Calculated properties

Task: estimate the r2SCAN+rVV10 result for RbK3In4Pb2Sn2 in I4mm.
Answer: energy relative to the composition-weighted average of Rb2In2PbSn and K2In2PbSn in their P4mm forms 1.638 meV/atom